[r²SCAN+rVV10] (10-11)-oriented NaPb12MoS14 surface in R-3: surface energy per unit area = 0.47 J/m²
[HSE06 hybrid DFT] GaAl3O6 in Imm2: atomic volume = 9.6 Å³/atom
[r2SCAN meta-GGA] Sr3P2O in R-3c, (10-14) surface: E_vac − E_VBM = 2.65 eV
[r²SCAN+U] CuV2O6 in P21/c: magnetization M = 0.00 μ_B/atom
[r2SCAN meta-GGA] CdMnSiO5 in C2/c: atomic volume = 10.8 Å³/atom
[r2SCAN meta-GGA] LuZr2NiPt2Sn2Bi in C2221: calculated min. direct gap = 0.70 eV
[r2SCAN meta-GGA] U2AlC in P63/mmc: atomic volume = 17.6 Å³/atom
[HSE06 hybrid DFT] Ta2VSe2S4 in Cm: calculated min. direct gap = 1.02 eV, calculated band gap including spin-orbit coupling = 0.96 eV
[r2SCAN meta-GGA] SrMnSiO5 in P-1: energy relative to the most stable decomposition products = 35 meV atom⁻¹
[r2SCAN meta-GGA] Ba3V4O13 in C2/c: ΔE_f = -2.96 eV atom⁻¹
[r2SCAN meta-GGA] Sc3Cu4Au in P4/mmm: magnetization M = 0.00 μ_B/atom
[r2SCAN meta-GGA] TaNbC in Pnma: ΔE_f = -0.65 eV atom⁻¹
[r²SCAN+rVV10] Mg8Hg7RhSe8S8 in R3m: atomic volume = 25.3 Å³/atom
[r2SCAN meta-GGA] Ta4Ni2Rh3Ir7 in P-4m2: magnetization M = 0.00 μ_B/atom
[r²SCAN+rVV10, with HSE06's ε∞] Mg12Zn3TcTe16 in I-43m: static ε_r = 7.9
[r²SCAN+D4] Ga13Sb12Se13 in P3: ΔE_f = -0.42 eV atom⁻¹
[r2SCAN meta-GGA] NaFe4As2 in P42/mnm: compression modulus = 82 GPa
[MS2] AuIn2 in Fm-3m, interstitial H (remark: in a cell of 12 atoms): H binding energy (one added atom) = -0.99 eV, ΔV on adding one H atom = 6.7 Å^3
[r2SCAN meta-GGA] Li32ScHf15N31 in Cm: compression modulus = 138 GPa
[r2SCAN meta-GGA] Sc2Te3 in R-3: magnetization M = 0.00 μ_B/atom
[HSE06 hybrid DFT] Mg23RuMo8O48 in P1: ΔE_f = -2.39 eV atom⁻¹
[r²SCAN+rVV10] Ir2SiTe3 in P21: magnetization M = 0.00 μ_B/atom
[HSE06 hybrid DFT] AlNbO3 in P21: calculated E_g = 2.39 eV
[r2SCAN meta-GGA] Bi6UO12 in R-3, elements: metals: minimum swap energy ΔE_swap over pairs of unlike atoms = 1.63 eV
[r2SCAN meta-GGA] TaReO6 in Pc: compression modulus = 59 GPa
[r2SCAN meta-GGA] Cu5CoAs2Se4 in P-6m2: density ρ = 5.86 g/cm3, energy relative to the most stable decomposition products = 192 meV atom⁻¹, E_coh = 3.38 eV atom⁻¹, electronic density of states at the Fermi level N(E_F) = 0.52 per eV per atom
[r2SCAN meta-GGA] LiScCuAl in F-43m: compression modulus = 86 GPa
[DD-r²SCANH with spin-orbit coupling] Cu2BeSiS4 in I-42m: calculated E_g = 2.91 eV
[r2SCAN meta-GGA] ordered Ge0.5Si2.5N4 in P-1: ΔE_f = -1.08 eV atom⁻¹
[r2SCAN meta-GGA] LiMg2BeGa3Te8 in P-4: compression modulus = 34 GPa
[r²SCAN+U] Ca2FeScO5 in Pmc21: magnetization M = 0.00 μ_B/atom
[r²SCAN+rVV10] Mo13N24 in R-3m: density ρ = 7.52 g/cm3, energy relative to the most stable decomposition products = 25 meV atom⁻¹, E_coh = 5.70 eV atom⁻¹, electronic density of states at the Fermi level N(E_F) = 0.05 per eV per atom